formula & space group & theory & energy separation ΔE to the next valence band [eV] \\
\hline
AsFS$_{5}$ & P1 & r2SCAN+rVV10 & 0.52 \\
BaSi$_{2}$O$_{4}$(OH)$_{2}$·2H$_{2}$O & P2$_{1}$/c & r²SCAN & 0.00 \\